DFT results

| crystal | symmetry | case | functional | remark | result |
|---|---|---|---|---|---|
| gaseous SnCpCl3 | - | name: trichloro(cyclopentadienyl)tin | r2SCAN-D4//ωB97X-D3(BJ) | not checked against measurements | vertical ionization potential 8.80 eV; adiabatic ionization energy (AIE) 8.35 eV; EA (vertical) 0.93 eV; electron affinity (adiabatic) 2.24 eV; vertical detachment energy of the anion 3.34 eV |
| gas-phase ion-pair formation e⁻ + HfCpF3 → HfCpF2⁺ + F⁻ + e⁻ | - | - | PBE0-D3(BJ)//ωB97X-D3(BJ) | not checked against measurements | thermochemical threshold at 0 K 10.09 eV |
| Cl on O's site in amorphous In-Ga-Zn oxide (In:Ga:Zn = 4:2:3) | - | Fermi level at the conduction band minimum, against ½Cl2 and ½O2 | r2SCAN meta-GGA | a learned potential made the glass; not checked against measurements; some of its traps are shallow in r2SCAN, and may ionise in a larger cell | site-to-site variation (standard deviation) of ΔH_f for the defect with charge -1 0.70 eV |
| lone Mg atom on a substrate-free pristine InSe single layer | - | activated state for permeation through the membrane | r2SCAN+rVV10 | - | energy cost of deforming the sheet 1.92 eV |
| N(ad) layer on Sc/Si-terminated ScSi(010) (cell edges c < a < b) | - | simulation cell of 1.16 nm² in the surface plane | rev-vdW-DF2 | - | eΦ at an adsorbate coverage of 0.9 per nm² 3.11 eV; average net Bader charge on each adsorbate at 0.9 nm^-2 -1.91 e |
| Si dangling bond back-bonded to two Si and one O near the Al2O3/Si(001) interface | - | 0.6 Å into the Si from interface 1, the upper (001) face of Si against Al2O3, total charge 0, reaction: Si-H + HF → Si-F + H2 | HISS | one path at one site in one model; not checked against measurements | E(initial) w.r.t. isolated passivated site (q = 0) + gas-phase HF -0.45 eV; TS energy vs. isolated neutral passivated site + HF(g) 1.40 eV; relative energy of the final state (zero = neutral passivated site alone + HF gas) -0.17 eV; ΔE_rxn (separated reactants → separated products) -0.95 eV |
| aniline adsorbed on Ir(111), with a quarter layer of O in fcc hollows (2×2) | - | molecular adsorbate, areal density 0.98 nm⁻² | r2SCAN+rVV10 | a bond of the surface opens | shortest C-Ir bond length between adsorbate and surface 2.13 Å; shortest N-Ir bond length between adsorbate and surface 2.14 Å; shortest C-O bond length between adsorbate and surface 1.39 Å; largest C-C bond length change upon adsorption 0.129 Å; largest change in C-N bond length on adsorption 0.046 Å; largest change in C-H bond length on adsorption 0.022 Å |
| bare tungsten(110) | - | reaction phenol → C6H5O* + H* (by C-H scission), 1.13 nm² surface unit cell, gas-phase pressure of 10 Pa | transition-state theory on rev-vdW-DF2//r2SCAN+rVV10 | this method missed its lab check on sticking probabilities; with estimated vibrations | common logarithm of the forward reaction rate coefficient (per second, from the adsorbed state) at 250 °C 5.9 |
| surface reaction WO(OH)_ads + H_ads → WO_ads + H2O_ads on Si-terminated tetragonal WSi2(112) | - | - | harmonic transition-state theory on r2SCAN+rVV10//rev-vdW-DF2 | the same calculation in rev-vdW-DF2 missed its lab check on barriers; the saddle is only one stage's, and another may be higher; DFT didn't follow the whole path | log₁₀(k_1/s⁻¹), forward step, per site with θ = 1 for each adsorbed reactant, T = 200 °C -7.8; log₁₀(k_1/s⁻¹), forward step, per site with θ = 1 for each adsorbed reactant, T = 300 °C -4.3; log₁₀(k_1/s⁻¹), forward step, per site with θ = 1 for each adsorbed reactant, T = 400 °C -1.8; 300 °C reverse rate constant per site at unit coverages, log10(k/s⁻¹) 8.4 |
| interstitial O in amorphous InGaZnO4 of low density (5.24 g/cm³) | - | at a site where it rests at charge 0 as a peroxide ion, with O bonded to In at 2.15 Å, In at 2.43 Å, and O bonded to In at 2.15 Å, In at 2.23 Å | HISS | a learned potential made the glass; not checked against measurements, and a related check on crystals missed; a single hole may be bound too weakly; one site in one model; includes a lasting rearrangement of the glass | effective Hubbard correlation energy U of the defect -1.18 eV |
| gaseous c-C5F10 | - | name: decafluorocyclopentane | binary-encounter-Bethe (BEB) theory on Hartree-Fock orbitals with an ωB97M-V threshold | not checked against measurements; its ionization threshold is unsure | electron ionization (EI) cross-section peak energy 126 eV |
| PtSi | Pnma | substrate-free layer, 1.19 nm thick, parallel to the (001) plane, 16 atomic layers, Si termination top and bottom, bulk-truncated d_12(Si–Pt) = 0.66 Å | RPBE on rescaled r2SCAN geometries | not checked against measurements | energy ΔE above the bulk crystalline phase (T = 0 K) 0.203 eV per atom; energy relative to bulk, normalised to the nominal surface area (T = 0 K) 1.26 J m-2 |
| the reaction COOH* → CO* + OH* on Si-terminated Mo3Si(110) | - | - | harmonic transition-state theory on optB88-vdW//rev-vdW-DF2 | the same calculation in rev-vdW-DF2 missed its lab check on barriers; the saddle is mainly another motion than the bond's breaking | log10 of the forward rate coefficient in s⁻¹ at 200 °C 7.9; log10 of the forward rate coefficient in s⁻¹ at 300 °C 8.9; log10 of the forward rate coefficient in s⁻¹ at 400 °C 9.6; 300 °C reverse rate constant per site at unit coverages, log10(k/s⁻¹) -3.6 |
| zinc blende GaSb | - | Ge at the Sb position (Ge_Sb), net charge -1 e | r2SCAN meta-GGA | - | Ge displacement from the ideal lattice site 0.00 Å |
| tetragonal (P4mm) KNbO3(001) sandwiched between short-circuited Au(001) electrodes | - | 17 cation planes thick, ending in NbO2, fcc Au strained to fit the film, abrupt single-domain model | r2SCAN+rVV10 | not checked against measurements | out-of-plane strain at the film center relative to bulk with the same in-plane lattice parameters -1.0 %; mean bulk cation–anion polar displacement along the out-of-plane direction 0.14 Å |
| alpha-GaN | - | Sb at the N position (Sb_N), spin-polarized, total moment 1 μB at charge state +3 and 2 μB at charge state +2 | HSE06 hybrid DFT | the spin is unsure | offset ΔQ of the potential energy curve minima for charge states +3 and +2 6.82 amu^½ Å; ΔR_max between charge states +3 and +2 0.61 Å |